First-principles data

r²SCAN with HSE06 band edges gives Zr3Cu4Si2 on InAlAs2(001) (remark: this method failed its lab check) a ΦBn of 0.62 eV and a ΦBp of 0.74 eV.
r²SCAN+rVV10 with HSE06 band edges gives post-perovskite CaPtO3(010) contacted by tetragonal NbPd3(101) (remark: this method failed a lab check: a barrier's change between two metals on one substrate) a ΦBn of 0.58 eV and a ΦBp of 2.53 eV.
r²SCAN+rVV10 with HSE06 band edges gives triclinic Ca2V2O7(001) contacted by hexagonal Pt2B(10-10) (remark: this method failed a lab check: a barrier's change between two metals on one substrate) a ΦBn of 0.74 eV and a ΦBp of 3.77 eV.
r²SCAN with HSE06 band edges gives a ScAg/AlGaN2(000-1) stack (remark: this method failed its lab check) a ΦBn of 1.31 eV and a ΦBp of 2.87 eV.
r²SCAN+rVV10 with HSE06 band edges predicts that P6/mmm SrPd5(10-10) on P42/mnm TiO2(101) (remark: this method failed a lab check: a barrier's change between two metals on one substrate) has a ΦBn of 0.46 eV and a ΦBp of 2.91 eV.
r²SCAN with hybrid band edges predicts that a-Ge0.7Si0.3O2 in contact with monolayer WS2 (remark: a learned potential made the glass; this method failed its lab check) has a conduction-edge offset (Ge0.7Si0.3O2 relative to WS2) of 1.052 eV and a valence-edge offset (barrier for holes) of 4.305 eV.
r²SCAN with hybrid band edges predicts that a-La0.9Ca0.1O1.45 in contact with GaN (remark: a learned potential made the glass; this method failed a lab check: barrier for electrons) has a conduction-edge offset (La0.9Ca0.1O1.45 relative to GaN) of 1.456 eV.
r²SCAN with HSE06 band edges predicts that Ru2B3 on H-terminated diamond(001) (remark: this method failed its lab check) has a ΦBn of 3.05 eV and a ΦBp of 2.24 eV.
r²SCAN with HSE06 band edges predicts that NiAl on GaAs(001) (remark: this method failed a lab check: a barrier's change between two contacts on one III–V crystal; this method failed a lab check: a barrier's change between two nitrides or other such compounds on Si or Ge) has a ΦBn of 0.79 eV and a ΦBp of 0.44 eV. As measured, NiAl on GaAs has a Schottky barrier for electrons of 0.73 eV (n-type).
r²SCAN+rVV10 with HSE06 band edges predicts that cubic BAs(110) contacted by cubic VN(100) (remark: this method failed a lab check: a barrier's change between two metals on one substrate) has a ΦBn of 1.59 eV and a ΦBp of 0.16 eV.
r²SCAN with HSE06 band edges gives a CuAl/diamond(111) stack (remark: this method failed its lab check) a ΦBn of 4.31 eV and a ΦBp of 0.99 eV.
r²SCAN with HSE06 band edges gives Sn on diamond(110) (remark: this method failed its lab check) a ΦBn of 4.14 eV and a ΦBp of 1.16 eV.
r²SCAN+rVV10 with HSE06 band edges gives Ga(010) bonded to wurtzite-structured GaN(11−20) a ΦBn of 1.14 eV.
r²SCAN+rVV10 with HSE06 band edges predicts that tetragonal InGaP2(112) [zincblende (110)] contacted by cubic NbC(100) (remark: this method failed a lab check: a barrier's change between two metals on one substrate) has a ΦBn of 0.93 eV and a ΦBp of 0.85 eV.
r²SCAN with HSE06 band edges gives a NbTe2/InGaP2(110) stack (remark: this method failed its lab check) a ΦBn of 1.09 eV and a ΦBp of 0.64 eV.
r²SCAN with HSE06 band edges gives a Pt5Ga3/SiGe(110) stack (remark: this method failed its lab check) a ΦBn of 0.88 eV and a ΦBp of 0.16 eV.